According to rev-vdW-DF2, the reaction SiFCH3* → SiCH3* + F* on Si-terminated IrSi(011) (axes b < a < c) (remark: not checked against measurements) has a ΔE of reaction with adsorbates at infinite separation of 0.04 eV.
At the rev-vdW-DF2//r²SCAN+rVV10 level, the etch step *MoCl3 + *Cl → MoCl4(g) (the Mo is an adatom, and takes Cl from the terrace) on Mo(110) with 5.4 Cl per nm² on its terrace (1.12 nm² cell) (remark: not checked against measurements; a structure isn't fully relaxed; its electronic state is in doubt) shows a reaction energy excluding product desorption of -0.34 eV.
According to rev-vdW-DF2, Si$_{3}$H$_{8}$(a) → SiH$_{3}$SiH$_{2}$SiH$_{2}$(a) + H(a) on the Si-terminated (111) face of TiSi$_{2}$, Strukturbericht C54 (remark: not checked against measurements) has a ΔE of reaction with adsorbates at infinite separation of -0.41 eV.
According to r²SCAN+rVV10//rev-vdW-DF2, the elementary step Ru(CH₃)Cl₃* + * → RuCl₃* + CH₃* on Ru(0001) (remark: this method puts whole depositions too far uphill) has a ΔE of reaction with adsorbates at infinite separation of 0.16 eV.
At the RPBE//rev-vdW-DF2 level, the reaction CH2NH2* → CH2NH* + H* on Mo/N-terminated β-Mo2N(001) (remark: not checked against measurements; the program warned about an electronic state) shows a ΔE of reaction with adsorbates at infinite separation of -0.20 eV.
According to optB88-vdW//rev-vdW-DF2, the reaction cyclo[CH(SiH)CHCHCHCH]* → cyclo[CH(Si)CHCHCHCH]* + H* on Si-terminated NbSi2(10-12) (remark: not checked against measurements) has a ΔE of reaction with adsorbates at infinite separation of -0.36 eV.
At the rev-vdW-DF2 level, the reaction SiCl2* → SiCl* + Cl* on Cu(111) (remark: not checked against measurements) shows a ΔE of reaction with adsorbates at infinite separation of -0.07 eV.
According to r²SCAN+rVV10, the reaction O-[C4H12NSi]* + Hf(OtBu)4 → O-Hf(OtBu)3* + [C4H12NSi]OtBu (Hf(OtBu)4 = tetrakis(tert-butoxo)hafnium) at a full inhibitor layer of bis(dimethylamino)dimethylsilane (bound by SiMe2(NMe2)2 + H* → SiC4H12N* + C2H7N; 1.7 per nm²) on a-HfO$_{2}$ (6.7 OH/nm²) (1.19 nm² cell) (remark: not checked against measurements; one patch of a glass that a learned potential made; the separated products may be too high) has a ΔE$_{r}$ for non-interacting reactants going to non-interacting products of -0.42 eV.
At the r²SCAN+rVV10 level, the reaction Si-O + HF → Si-F + H-O of one molecule with one Si-O bond in amorphous Si4O5N2 (mean over 3 typical bonds) (remark: this method missed its lab check on reaction energies; a learned potential made the glass; at some sites the attacked bond doesn't fully break) shows a reaction energy ΔE referenced to the isolated molecule and the bare glass, negative if favorable of 0.30 eV.
According to rev-vdW-DF2, CH$_{3}$CCHC(CH$_{3}$)O(ads) → CH$_{3}$CCHC(CH$_{2}$)O(ads) + H(ads) on CoSi(100) with mixed Co/Si termination (remark: not checked against measurements) has a ΔE of reaction with adsorbates at infinite separation of 0.21 eV.
According to r²SCAN+rVV10//rev-vdW-DF2, the reaction CH* → C* + H* on Si-terminated hexagonal MoSi2(10-11) (remark: not checked against measurements) has a ΔE of reaction with adsorbates at infinite separation of 0.12 eV.
According to rev-vdW-DF2//r²SCAN+rVV10, the reaction N-H* + HfCp(NMe2)3 → N-Hf(C5H5)(NMe2)2* + HNMe2 (HfCp(NMe2)3 = (cyclopentadienyl)tris(dimethylamido)hafnium) at a full inhibitor layer of methanesulfonic acid (bound by MeSO3H + NH2* → CH3SO3* + NH3; 3.4 per nm²), less one molecule per cell, on amorphous Si$_{3}$N$_{4}$, surface groups: 4.3 NH$_{2}$/nm² + 4.3 NH/nm² (1.16 nm² cell) (remark: not checked against measurements; its edge-sharing tetrahedra may be unusually reactive; one patch of a glass that a learned potential made; the slab has a lower form) has a ΔE$_{r}$ for non-interacting reactants going to non-interacting products of 0.51 eV.